Simulation summary

Ca3Pd2Ag (P4/mmm), (110) surface, 5.0 Å film by r2SCAN meta-GGA -> mean NN distance 2.830 angstrom, slab thickness between the outermost nuclei 2.872 angstrom, shortest interatomic distance 2.789 angstrom
TaW2Mo3 (P4/mmm) by rev-vdW-DF2 -> density of states within about 0.4 eV of the Fermi energy 0.499 states/eV per atom